{"compound": "C₉H₂₄Al₂N₂", "space_group": "P2/c, monoclinic", "method": "r2SCAN+rVV10", "me* [m0]": 0.78}
{"compound": "C₁₃H₉N₂O₃ReS", "space_group": "P1̄, triclinic", "method": "r2SCAN+rVV10", "me* [m0]": 5.10}